First-principles data

Compound & Symmetry & Functional & Remark & Mixing energy relative to KAuH3 and KAgH3 in the I4/mmm structure [meV atom⁻¹] \\
\hline
tetragonal AgAuH6K2 & I4/mmm, tetragonal & MS2 & doubtful: it includes the strain energy of another functional's geometry & -25.26 \\